Calculated properties

With PBEsol on r2SCAN+rVV10 geometries, we obtain for a vacuum-separated ZrO₂ (001) slab containing 6 cation planes and constructed from the non-centrosymmetric orthorhombic structure (space group Pca2_1) (2 NH₃ added per 27 Å² cell on each of the two surfaces, polar c axis, (+) and (−) faces those of the as-cut slab) (remark: not checked against measurements) an energy of the crystal that it was cut from relative to the bulk monoclinic (P21/c) phase of 52.3 meV per cation.